Calculated properties

According to r2SCAN meta-GGA, orthorhombic DyIrGe (space group Pnma, No. 62) (remark: metallic, and in good metals electrons carry most of the heat) has a bulk over shear modulus of 2.10, a longitudinal sound speed of 4.35 km/s, a transverse sound speed of 2.35 km/s, a mean sound speed of 2.62 km/s, a Debye temperature of 295 K and a minimum lattice thermal conductivity of 0.72 W/(m K).
According to r2SCAN meta-GGA, trigonal Rb$_{3}$LiTl$_{2}$F$_{9}$ (space group P$\bar{3}$m1, No. 164) has a plasma frequency of 1.82 eV, a rms Fermi velocity of 4.53 ×10⁵ m/s, a resistivity times mean free path of 66.7 ×10⁻¹⁶ Ω m², a lowest plasma frequency of 0.60 eV, a highest plasma frequency of 2.19 eV and a resistivity times mean free path along best axis of 46.1 ×10⁻¹⁶ Ω m².
At the r2SCAN+rVV10 shifted to the HSE06 gap level, tetragonal CaEuH$_{2}$I$_{2}$ (space group P4mm, No. 99) shows a refractive index at long wavelengths of 2.06, an electronic permittivity of 4.23, a refractive index at 589 nm of 2.15, a birefringence at long wavelengths of 0.038, a birefringence at 589 nm of 0.048 and an onset of direct absorption at 1 per μm of 2.84 eV.
At the r2SCAN meta-GGA level, cubic Cu$_{12}$As$_{4}$S$_{13}$ (space group I$\bar{4}$3m, No. 217) shows a density of 4.70 g/cm³. Experiment gives it a density of 4.642 g/cm³ (tetrahedrite, 298 K, X-ray diffraction).
According to r2SCAN+U, trigonal SrCoRuO$_{6}$ (space group P312, No. 149) has a bulk over shear modulus of 2.41, a longitudinal sound speed of 5.80 km/s, a transverse sound speed of 3.00 km/s, a mean sound speed of 3.36 km/s, a Debye temperature of 427 K and a minimum lattice thermal conductivity of 1.2 W/(m K).
At the r2SCAN meta-GGA level, orthorhombic Pd$_{4}$InGe (space group Pnma, No. 62) shows a field gradient Vzz (In) of 10.3 ×10²¹ V/m², a field gradient's asymmetry (In) of 0.57, a quadrupole coupling size (In) of 192 MHz, a highest NQR line (In) of 31.1 MHz, a field gradient Vzz (Ge) of -3.05 ×10²¹ V/m² and a field gradient's asymmetry (Ge) of 0.10.
According to r2SCAN meta-GGA, orthorhombic LaRh$_{2}$Ga$_{3}$ (space group Cmcm, No. 63) has a width of hyperbolic range of 0.00 eV and a mean interband ε2 from 800 to 2500 nm of 36.
At the r2SCAN+rVV10 level, Ba3SnN (space group P63/mmc) shows a sizes of spin moments (with spin-orbit coupling, Sn) of 0.33 μB and a net spin moment (with spin-orbit coupling) of 0.72 μB per formula unit.
At the r2SCAN meta-GGA level, monoclinic K$_{2}$Ag$_{2}$TeO$_{6}$ (space group C2/m, No. 12) shows an electron mass (along b) of 4.3 m_e and an electron mass (along a) of 7.4 m_e.
At the r2SCAN meta-GGA level, hexagonal Ti$_{6}$RuTe$_{2}$ (space group P$\bar{6}$2m, No. 189) shows a shear modulus of 58.8 GPa, a Young's modulus of 153 GPa, a Poisson ratio of 0.30, a density of 6.66 g/cm³, a hydrostatic bulk modulus of 129 GPa and a universal anisotropy index of 0.19.
At the r2SCAN meta-GGA level, Sc6RuGa2 (space group P-62m) shows an elastic constant (C11) of 129 GPa, an elastic constant (C12) of 42.1 GPa, an elastic constant (C13) of 70.6 GPa, an elastic constant (C33) of 96.4 GPa and an elastic constant (C44) of 56.5 GPa.
According to r2SCAN meta-GGA, tetragonal BaGaAsF (space group P4/nmm, No. 129) has a field gradient Vzz (F) of -0.74 ×10²¹ V/m² and a field gradient's asymmetry (F) of 0.00.
According to r2SCAN+rVV10 shifted to the HSE06 gap, rhombohedral GdH$_{2}$Br (space group R$\bar{3}$m, No. 166) has a refractive index at long wavelengths of 2.22, an electronic permittivity of 4.95, a refractive index at 589 nm of 2.33, a birefringence at long wavelengths of 0.121, a birefringence at 589 nm of 0.169 and an onset of direct absorption at 1 per μm of 2.98 eV.
According to r2SCAN+rVV10, ZnPaCl6 (space group C2/m) has a formation energy of -1.9 eV per atom.
According to r2SCAN meta-GGA, monoclinic Sm$_{3}$Co$_{2}$Ge$_{4}$ (space group C2/m, No. 12) (remark: metallic, and in good metals electrons carry most of the heat) has a bulk over shear modulus of 1.64, a longitudinal sound speed of 4.55 km/s, a transverse sound speed of 2.64 km/s, a mean sound speed of 2.93 km/s, a Debye temperature of 322 K and a minimum lattice thermal conductivity of 0.75 W/(m K).
At the r2SCAN meta-GGA level, Pd3Au2Ga (space group Cmmm) shows a colour CIELAB (L*) of 81, a colour CIELAB (a*) of -1, a colour CIELAB (b*) of 4 and a colour CIELAB (C*) of 4.
According to r2SCAN meta-GGA, hexagonal CrMoN$_{2}$ (space group P6$_{3}$/mmc, No. 194) has a log moment slope with log volume of 1.72 and a hydrostatic bulk modulus of 275 GPa.
At the r2SCAN+U level, triclinic Nd$_{5}$V$_{2}$O$_{12}$ (space group P$\bar{1}$, No. 2) shows a largest spin moment within a sphere without 4f moments of 0.39 μB.
At the r2SCAN meta-GGA level, cubic perovskite BaBiO$_{3}$ shows a states at the Fermi level per eV per atom of its element (Ba 5d) of 0.002, a states at the Fermi level per eV per atom of its element (Bi 6s) of 0.21, a states at the Fermi level per eV per atom of its element (Bi 6p) of 0.056 and a states at the Fermi level per eV per atom of its element (O 2p) of 0.16.
At the r2SCAN+U level, monoclinic EuNiF$_{5}$ (space group C2/c, No. 15) shows a net magnetic moment of 0.0 μB per atom.
According to r2SCAN meta-GGA, rhombohedral BaPtAg$_{2}$ (space group R3m, No. 160) has an electrons per atom (filled shells, Ba 5p) of 6.0, a band centre from the Fermi level (filled shells, Ba 5p) of -13.87 eV, an electrons per atom (filled shells, Pt 5d) of 9.4, a band centre from the Fermi level (filled shells, Pt 5d) of -2.34 eV, an electrons per atom (filled shells, Ag 4d) of 9.9 and a band centre from the Fermi level (filled shells, Ag 4d) of -4.73 eV.
According to HSE06 hybrid DFT, K2 O2 Pt1 Rb1 (space group Pnnm) has a calculated least direct gap of 1.67 eV.
At the r2SCAN meta-GGA level, cubic BaPtP (space group P2$_{1}$3, No. 198) shows a mean Bader basin volume (Ba) of 25.5 Å³, a mean Bader basin volume (Pt) of 25.4 Å³ and a mean Bader basin volume (P) of 20.0 Å³.
At the r2SCAN meta-GGA level, tetragonal CaCuSi$_{3}$ (space group I4mm, No. 107) shows an interband ε2 (3 eV) of 20 and an interband ε2 (5 eV) of 7.4.
According to r2SCAN meta-GGA, hexagonal SnV$_{3}$S$_{6}$ (space group P6$_{3}$22, No. 182) has a states at Fermi level with spin-orbit coupling of 0.38 per eV per atom.
According to r2SCAN meta-GGA, ZrNiCu (space group I4mm) has a wavelength (dip in reflectance) of 470 nm and a reflectance (dip in reflectance) of 46 %.
At the r2SCAN + spin-orbit coupling level, orthorhombic Rb$_{2}$CuP (space group Cmcm, No. 63) shows a valence spin splitting of 0.00 meV, a valence spin splitting coefficient α of 0.00 eV Å, a conduction spin splitting of 0.00 meV and a conduction spin splitting coefficient α of 0.00 eV Å.
According to r2SCAN meta-GGA, rhombohedral CeNF (space group R$\bar{3}$m, No. 166) has a hole mass (in the ab plane) of 1.0 m_e.
According to r2SCAN meta-GGA, tetragonal LaCuZnGe$_{2}$ (space group I$\bar{4}$m2, No. 119) has a field gradient Vzz (La) of 3.92 ×10²¹ V/m², a field gradient's asymmetry (La) of 0.00, a quadrupole coupling size (La) of 19.5 MHz, a highest NQR line (La) of 4.19 MHz, a field gradient Vzz (Cu) of -1.66 ×10²¹ V/m² and a field gradient's asymmetry (Cu) of 0.00.
According to r2SCAN meta-GGA, orthorhombic V$_{2}$WGe$_{6}$ (space group C222, No. 21) has a shear modulus of 119 GPa, a Young's modulus of 282 GPa, a Poisson ratio of 0.19, a density of 9.03 g/cm³, a hydrostatic bulk modulus of 149 GPa and a universal anisotropy index of 0.04.
At the r2SCAN+rVV10 level, Ba2ScGeS5 (space group Cmc21) shows a states at the Fermi level of 0.042 per eV per atom.
At the r2SCAN meta-GGA level, tetragonal Mg$_{2}$Ir$_{2}$Zn (space group P4/mbm, No. 127) shows a states at Fermi level with spin-orbit coupling of 0.53 per eV per atom and a cohesive energy with spin-orbit coupling of 3.85 eV/atom.